HSE12s gives PdNi3Si4 (Amm2) (+2% biaxial strain in the (100) plane, other dimensions held) a density of states within about 0.2 eV of the Fermi level of 0.202 states/eV per atom.